Simulation summary

When a two-dimensional (2D) nanosheet of MoSTe (space group Cm, monoclinic) (2 monolayers) is calculated with HSE06@PBE, the theoretical min. direct gap is 1.411 eV. We ran PBE+D3(BJ) on Cl on the Se site (next to 3 Sn) in SnPtSe₄ (space group P3̄m1, trigonal) (substitution level 1/16) and found that its substitution energy E_sub is -0.56 eV. When neutral Be on the P site in K₄BePAs (space group R3m, rhombohedral) (28-atom supercell) is calculated with PBE+D3 (remark: doubtful: a missing or small moment may come from starting with too little spin, or none), the total magnetic moment per cell is 0.000 Bohr magnetons and the highest spin moment of any atom is 0.000 Bohr magnetons. When a neutral Hf vacancy (site 2 of 2) in Hf3TiC4 (space group R-3m) (32-atom cell) is calculated with PBE, the mean radial shift ⟨Δr⟩ of the defect's first neighbours (negative if inward) is 0.078 angstrom and the maximum change in position of a host atom is 0.078 angstrom.